First-principles data

Formula, System, Functional, Remark, Result
charge-compensated La/Si co-doped polar orthorhombic HfO₂ (Pca2_1) with La on 6.25% and Si on 3.12% of cation sites and vacancies on 1.56% of O sites, "fully relaxed (zero stress), one Hf₂₉La₂SiO₆₃ SQS realization, single ferroelectric domain, Voigt axes 1 ∥ long lattice vector and 3 ∥ P counted from fluorite", PBEsol, not checked against measurements; a more distorted form of the stress-free polar phase is lower, piezoelectric tensor element e33 -1.15 C/m2; piezoelectric tensor element e31 -1.21 C/m2; piezoelectric tensor element e32 -1.14 C/m2; piezoelectric tensor element e15 -0.09 C/m2; piezoelectric tensor element e24 0.73 C/m2
aqueous [Zr(NH3)(OH)4(H2O)], "distorted octahedral, singlet", ωB97M-V/SMD//B3LYP-D4 with no outer waters, -, highest occupied molecular orbital (HOMO) energy -10.494 eV; orbital energy of the possibly diffuse LUMO 0.580 eV; solvation energy ΔE_solv in implicit solvent -183.8 kJ mol⁻¹; molecular dipole moment 14.33 D
amorphous In-Ga oxide (In:Ga = 1:2), "O atom (bonded to 1 In and 2 Ga; 1.92 Å from the defect) at interstitial H (charge -1; as a hydroxyl; nearest metals Ga at 2.5 Å, In at 2.6 Å, Ga at 2.6 Å, In at 2.8 Å and Ga at 2.9 Å)", LAK on r2SCAN geometries, "such values missed their lab check; a learned potential made the glass; metals trap two of the electrons, and in HSE06 such forms are almost never as stable as charge +1; includes a lasting rearrangement of the glass", nuclear quadrupole coupling constant C_Q of ¹⁷O 4.22 MHz
Gd_Hf–V_O complex at the 180° (010) domain wall in orthorhombic Pca2_1 Hf₀.₅Zr₀.₅O₂, "with the tetragonal pattern reversed and the polar layers in register, which is locally Pbca, cations ordered in planes that alternate along c, charge +1, defect at (0, 0, 0) and (0.25, -0.25, -0.25) of the non-polar parent's cell, 3-fold O site, one defect per 53 Å² of wall", HSE06 on r2SCAN+rVV10 geometries, "not checked against measurements; the defect partly reverses its neighbours; the defect changes its form as the wall passes; the defect's form is only metastable; uncorrected for its images' field, which can attract the wall", unsigned energy difference of the defect between the two domains 0.254 eV
rhodium vacancy on the (111) face of fcc rhodium, ideal bulk termination, PBEsol, not checked against measurements, E_f (relative to bulk) 1.40 eV
gas-phase ligand-exchange reaction IrCl(CO)₃ + AlH₃ → IrH(CO)₃ + AlH₂Cl, -, PW6B95-D3(BJ)//ωB97X-D3(BJ), not checked against measurements, 298 K reaction enthalpy -93.5 kJ mol⁻¹
amorphous HfO₂ with 6.7 OH/nm², "tetrakis(dimethylamido)hafnium adsorbed on a full inhibitor layer of CF3COOH (bound by CF3COOH + OH* → C2O2F3* + H2O; 4.2 per nm²), less one molecule per cell,, 1.19 nm² supercell", rev-vdW-DF2//r2SCAN+rVV10, not checked against measurements; one patch of a glass that a learned potential made, E_ads of the molecule (negative = bound) -0.71 eV
"hydroxylated (1̄11) surface of monoclinic ZrO₂, with 4.5 bridging OH groups per nm²", "reaction [C5H13O2Si]* + HfCl4 → Cl* + [C5H13O2Si]HfCl3* at a full inhibitor layer of trimethoxy(propyl)silane (bound by Si(nPr)(OMe)3 + H* → SiC5H13O2* + CH4O; 2.3 per nm²), less one molecule per cell,, cell footprint 1.33 nm², gas pressure set to 10 Pa", transition-state theory on HSE06-D3(BJ)//r2SCAN+rVV10, "not checked against measurements; other bonds change too; the product can fall back, so it assumes a further step that takes 1 s; with estimated vibrations", "log10 of net reaction events per site per second at 150 °C, disregarding competing reactions -28.3; log10 of net reaction events per site per second at 250 °C, disregarding competing reactions -21.3; log10 of net reaction events per site per second at 350 °C, disregarding competing reactions -17.8"